First-principles data

| Crystal | Space group | Functional | Strontium 4d density of states at the Fermi energy per eV per strontium atom | Silver 4d density of states at the Fermi energy per eV per silver atom | Aluminum 3p density of states at the Fermi energy per eV per aluminum atom |
|---|---|---|---|---|---|
| Sr₂Ag₂Al intermetallic | Fdd2 | r²SCAN | 0.88 | 0.062 | 1.00 |